We ran LAK on r2SCAN geometries on a Ga atom (neighbours O at 1.85, 1.87, 1.89 and 1.95 Å; nearest metal Zn at 3.12 Å; 3.78 Å from the defect) at an O vacancy (charge +2; the missing O was bonded to 3 In and 1 Ga; nearest metals In at 2.2 Å, Ga at 2.2 Å, In at 2.4 Å, In at 2.9 Å and Zn at 3.5 Å) in amorphous InGaZnO4 (remark: such values missed their lab check; a learned potential made the glass) and found that its gallium-71 quadrupolar coupling C_Q is 18.6 MHz and its electric field gradient asymmetry parameter is 0.49.